When orthorhombic CaNbO2N (calcium niobium oxynitride) [Pmc2_1] is calculated with HSE06, the calculated minimum direct band gap is 2.93 eV, the density is 4.82 g cm⁻³ and the energy relative to the most stable decomposition products is 32 meV atom⁻¹.
When monoclinic TlBrF2 [C2/m] is calculated with optB86b-vdW, the formation energy from the elements is -1.37 eV per atom.
We ran r2SCAN on cubic ScNi4Hg [F-43m] and found that its shear modulus is 77 GPa and its elastic modulus is 200 GPa.
We ran r2SCAN on hexagonal YCuGe [P6_3/mmc] (element: H) and found that its mean binding energy of the H atoms taken up on filling is 0.10 eV.
We ran PBE on tetragonal ZrGeO4 (zirconium germanate) [I4_1/amd] and found that its formation energy from the elements is -2.51 eV per atom.
We ran r2SCAN on tetragonal Th2Pt2In [P4/mbm] and found that its shear modulus is 41 GPa and its elastic modulus is 110 GPa.
When orthorhombic NaFeO2 (sodium ferrite) [Pna2_1] (transition: Néel) is calculated with r2SCAN linear response, Monte Carlo, the linear-response Néel temperature T_N is 921 K. Measurements on it find a Néel temperature of 723 K (β, weak ferromagnetism sets in at same temperature).
We ran r2SCAN on cubic KRuBr6 [F-43m] and found that its site magnetic moment (max.) is 1.87 μB, its saturation magnetisation μ_0M_s is 0.00 T and its ferromagnetic stabilization energy relative to the lowest competing magnetic order is -22 meV per magnetic atom.
When alpha-V2O5 [Pmmn] is calculated with r2SCAN+rVV10, the Li insertion capacity is 142 mAh/g and the average voltage V_ave on Li uptake is 3.16 V.
When LiInSiTe4 [I-4] is calculated with r2SCAN, the calculated minimum direct band gap is 2.19 eV.
We ran r2SCAN on tetragonal CePt4Be4 [P4_2/nmc] and found that its mean atomic volume is 14.0 Å3/atom.
We ran r2SCAN+U+rVV10 on orthorhombic Ba2CrO2(CO3) [Pmc2_1] and found that its net magnetization is 0.00 μB per atom.